## BiIn2GaO5 [P-6m2, hexagonal]
r²SCAN results
mass density: 7.85 g/cc
ΔE vs. competing phases: 36 meV atom⁻¹
cohesive energy (E_coh): 4.38 eV per atom
DOS at EF: 0.06 per eV per atom

## SrCaBr2F2 [P4mm, tetragonal]
r²SCAN+rVV10 results
mass density: 4.41 g/cc
ΔE vs. competing phases: 17 meV atom⁻¹
cohesive energy (E_coh): 4.83 eV per atom

## Cs4VSe4 [P-42_1c, tetragonal]
r²SCAN results
mass density: 4.01 g/cc
ΔE vs. competing phases: 41 meV atom⁻¹
cohesive energy (E_coh): 3.21 eV per atom

## Os3B [R-3c, rhombohedral]
r²SCAN results
mass density: 19.23 g/cc
cohesive energy (E_coh): 7.26 eV per atom
DOS at EF: 1.031 per eV per atom

## rutile FeO2
r²SCAN+U results
mass density: 4.81 g/cc
ΔE vs. competing phases: 144 meV atom⁻¹

## IrSiS [P2_1/c, monoclinic]
r²SCAN+rVV10 results
mass density: 8.83 g/cc
ΔE vs. competing phases: -35 meV atom⁻¹
cohesive energy (E_coh): 5.89 eV per atom

## monazite-type SrCrO4
r²SCAN results
mass density: 3.94 g/cc
ΔE vs. competing phases: -164 meV atom⁻¹
cohesive energy (E_coh): 5.33 eV per atom
experiment: density = 3.895 g/cm³ (monoclinic, 288 K)

## RbPr2LuRe2O12 [C2/c, monoclinic]
r²SCAN results
mass density: 5.54 g/cc
ΔE vs. competing phases: 138 meV atom⁻¹

## Mg4InAsSe4 [R3m, rhombohedral]
r²SCAN results
mass density: 3.72 g/cc
ΔE vs. competing phases: 28 meV atom⁻¹
cohesive energy (E_coh): 3.45 eV per atom

## NaBaInTe2 [P3m1, trigonal]
r²SCAN+rVV10 results
mass density: 4.49 g/cc
ΔE vs. competing phases: 144 meV atom⁻¹
cohesive energy (E_coh): 3.33 eV per atom

## β-BiAsO4
r²SCAN+rVV10 results
mass density: 7.67 g/cc
ΔE vs. competing phases: -147 meV atom⁻¹
cohesive energy (E_coh): 4.30 eV per atom
experiment: density = 7.64 g/cm³ (tetrarooseveltite, scheelite type, from X-ray cell)

## Fe2Ga [Immm, orthorhombic]
r²SCAN results
mass density: 8.07 g/cc
ΔE vs. competing phases: 64 meV atom⁻¹
cohesive energy (E_coh): 4.11 eV per atom
DOS at EF: 0.42 per eV per atom

## Cs3KRe2N6 [Cm]
r²SCAN results
mass density: 5.37 g/cc
ΔE vs. competing phases: 13 meV atom⁻¹
cohesive energy (E_coh): 4.37 eV per atom

## Ca3Cd [P42/n]
GGA-PBEsol results
mass density: 2.83 g/cc
ΔE vs. competing phases: 3 meV atom⁻¹
DOS at EF: 1.08 per eV per atom

## Ba2Mg3PbSb3 [P-3m1]
r²SCAN results
mass density: 5.07 g/cc
ΔE vs. competing phases: 3 meV atom⁻¹
cohesive energy (E_coh): 3.09 eV per atom
DOS at EF: 0.02 per eV per atom

## Mg2Sb3(BF4)4F9 [P3]
r²SCAN+rVV10 results
mass density: 3.58 g/cc
ΔE vs. competing phases: 28 meV atom⁻¹
cohesive energy (E_coh): 4.75 eV per atom

## InGa3N4 [I-42m]
r²SCAN results
mass density: 6.40 g/cc
ΔE vs. competing phases: 38 meV atom⁻¹
cohesive energy (E_coh): 4.24 eV per atom

## PrNdTe2 [P4/mmm, tetragonal]
r²SCAN+rVV10 results
mass density: 6.99 g/cc
ΔE vs. competing phases: 1 meV atom⁻¹
DOS at EF: 0.56 per eV per atom

## Li3Ba2NbN4 [C2/c, monoclinic]
r²SCAN results
mass density: 4.79 g/cc
ΔE vs. competing phases: 4 meV atom⁻¹
cohesive energy (E_coh): 4.43 eV per atom

## Li3ScMo2Ir6 [P-3m1, trigonal]
r²SCAN+rVV10 results
mass density: 14.05 g/cc
cohesive energy (E_coh): 5.90 eV per atom
DOS at EF: 0.091 per eV per atom

## CdSn2I6 [C2/m]
r²SCAN+rVV10 results
mass density: 5.63 g/cc
ΔE vs. competing phases: 9 meV atom⁻¹
cohesive energy (E_coh): 2.46 eV per atom

## c-HfO2
r²SCAN results
mass density: 10.80 g/cc
ΔE vs. competing phases: 81 meV atom⁻¹
cohesive energy (E_coh): 7.74 eV per atom
experiment: density = 10.43 g/cm³ (cubic); HfO2 (monoclinic, P21/c): cohesive energy = 7.81 eV per atom (atomization enthalpy at 298 K, thermochemical cycle)

## B2 ScRh [Pm-3m, cubic]
r²SCAN results
mass density: 7.42 g/cc
ΔE vs. competing phases: -132 meV atom⁻¹
cohesive energy (E_coh): 5.81 eV per atom
DOS at EF: 0.27 per eV per atom

## FeBe4Si [F-43m]
r²SCAN results
mass density: 4.07 g/cc
ΔE vs. competing phases: -25 meV atom⁻¹
cohesive energy (E_coh): 4.25 eV per atom

## Be2AsI [I-42d, tetragonal]
r²SCAN+rVV10 results
mass density: 4.40 g/cc
cohesive energy (E_coh): 3.34 eV per atom

## LiZnSc7Ge4Mo12S42 [P3, trigonal]
r²SCAN results
mass density: 3.73 g/cc
cohesive energy (E_coh): 4.73 eV per atom

## NF3·HF [Cm, monoclinic], no spin
r²SCAN+rVV10 results
mass density: 2.11 g/cc
cohesive energy (E_coh): 2.67 eV per atom

## Dy11Mn12C18 [I-43m, cubic]
r²SCAN results
mass density: 8.33 g/cc
ΔE vs. competing phases: -23 meV atom⁻¹
DOS at EF: 0.21 per eV per atom

## Na4NiO3 [C2/m, monoclinic]
r²SCAN+U results
mass density: 3.11 g/cc
ΔE vs. competing phases: 177 meV atom⁻¹

## Ba8AgP5 [P2_1/m, monoclinic]
r²SCAN+rVV10 results
mass density: 4.41 g/cc
ΔE vs. competing phases: 61 meV atom⁻¹
cohesive energy (E_coh): 3.86 eV per atom

## Mg4NiO5 [R-3m, rhombohedral]
r²SCAN+U results
mass density: 4.22 g/cc
ΔE vs. competing phases: 10 meV atom⁻¹

## ordered Mg0.125Cd0.875Te2 [P-1, triclinic]
r²SCAN+rVV10 results
mass density: 6.45 g/cc
ΔE vs. competing phases: 37 meV atom⁻¹
cohesive energy (E_coh): 2.47 eV per atom